Computed values

With r²SCAN, we obtain for Cu3Si (1 1 1) (Pm-3m, #221) (6.2 Å thin film) (remark: doubtful) a work function Φ of 4.83 eV.

With r²SCAN, we obtain for the (100) surface of CaCu2Zn2 (I4/mmm) (4.1 Å film) a work function Φ of 3.57 eV.

With HSE, we obtain for Ir3Rh (1 1 1) (Pm-3m, #221) (13.2 Å thin film) a work function Φ of 5.39 eV.

Calculations on Y4CTe2 (0 0 1) (C2/m, #12) (21.8 Å thin film) with MS-PBEl yield a work function Φ of 2.63 eV.

Calculations on Ti3In (1 0 0) (I4/mmm, #139) (6.0 Å thin film) with GGA-PBEsol yield a work function Φ of 3.97 eV.

Calculations on a (111) thin film of Pd2Ni6N (≈8-Å-thick layer, indices in the ordered crystal's lattice basis) with rVV10 yield a work function Φ of 5.40 eV.

Calculations on a free-standing 2D crystal of Ni2AsSe2 (P63/mmc, #194) (4 layers thick) with rev-vdW-DF2 yield a work function Φ of 5.40 eV.

With HSE, we obtain for a (001) thin film of TiNiCu2 (thickness ≈ 10 Å, indexed as {001} in the underlying tetragonal cell, Ag substituted for the outermost Cu) a work function Φ of 4.17 eV.

With MS-B86bl, we obtain for a (110) thin film of ScSbSe (≈11-Å-thick layer with the outermost Sc substituted by In, indices in the ordered crystal's lattice basis) a work function Φ of 3.60 eV.

Calculations on Hf4CuZn (1 0 1) (P4/mcc, #124) (3.9 Å thin film) with GGA-PBEsol yield a work function Φ of 3.89 eV.

Calculations on the (100) surface of Sr2CuOsO6 (I4/m) (5.3 Å film) with DFT-LDA (remark: doubtful) yield a work function Φ of 4.20 eV.

With DFT-LDA, we obtain for a (100) thin film of Pt2Ag5 (~9 Å thick ({310} of the parent cubic lattice)) a work function Φ of 5.37 eV.

With GGA-PBEsol, we obtain for CuIn3 (0 1 0) (P21/m, #11) (3.9 Å thin film) a work function Φ of 4.13 eV.

Calculations on the (100) surface of Ca6AuAg (I4/mmm) (7.8 Å film) with GGA-PBEsol yield a work function Φ of 2.86 eV.

With r2SCAN+D3(BJ), we obtain for CaPdAgSi2 (1 0 0) (I-4m2, #119) (10.5 Å thin film) a work function Φ of 4.13 eV.

Calculations on a (010) thin film of Ag2SnSe3 (thickness ≈ 13 Å, indexed as {110} in the underlying cubic cell, Te substituted for the outermost Se) with GGA-PBEsol yield a work function Φ of 4.63 eV.

With r²SCAN, we obtain for CaAg4P2 (0 0 1) (P42/mnm, #136) (8.2 Å thin film) a work function Φ of 4.76 eV.

With HSE, we obtain for a (100) thin film of RuB2 (thickness ~10 Å, Ir replacing the outermost Ru atoms) a work function Φ of 5.28 eV.

With HSE, we obtain for Ag5Ga4 (1 0 0) (I4/mmm, #139) (9.9 Å thin film) (remark: doubtful) a work function Φ of 4.09 eV.

Calculations on NbMnFeAl (1 1 0) (F-43m, #216) (10.4 Å thin film) with TASK (remark: doubtful) yield a work function Φ of 4.29 eV.

With vdW-DF-C09, we obtain for a (110) thin film of IrNiCuAl (film thickness ~8 Å) a work function Φ of 4.84 eV.

With optB88-vdW, we obtain for the (110) surface of VW2Si6 (I4/mmm) (9.0 Å film) a work function Φ of 4.58 eV.

Calculations on the (110) surface of half-Heusler ScNiBi (F-43m) (6.5 Å film) with DFT-LDA (remark: doubtful) yield a work function Φ of 4.13 eV.

Calculations on Pd3AsSe (0 0 1) (C2/m, #12) (6.4 Å thin film) with HSE yield a work function Φ of 4.96 eV.

With GGA-PBEsol, we obtain for a (100) thin film of CaRuSn (≈9-Å-thick layer, indices in the ordered crystal's lattice basis) a work function Φ of 3.67 eV.

Measurements on VO2 (P21/c) find a work function of 4.81 eV. With GGA-PBEsol, we obtain for rutile VO2 (1 0 0) (P42/mnm, #136) (4.5 Å thin film) a work function Φ of 5.42 eV.

Calculations on TiNb2CN2 (1 1 0) (I4/mmm, #139) (6.5 Å thin film) with GGA-PBEsol yield a work function Φ of 3.17 eV.

With HSE, we obtain for the (100) surface of Cu5In (Cmmm) (5.7 Å film) a work function Φ of 4.26 eV.

Calculations on ZrIrP (1 0 0) (Pnma, #62) (9.7 Å thin film) with r2SCAN+SOC yield a work function Φ of 4.55 eV.

Calculations on the (100) surface of Y4AsTe3 (I4/mmm) (6.0 Å film) with r2SCAN+SOC yield a work function Φ of 3.17 eV.

Calculations on Ta5Pd (1 1 0) (P4/mmm, #123) (4.6 Å thin film) with r2SCAN+SOC yield a work function Φ of 4.63 eV.

Calculations on the (001) surface of Mg5TiIr6 (Immm) (19.5 Å film) with HISS yield a work function Φ of 4.15 eV.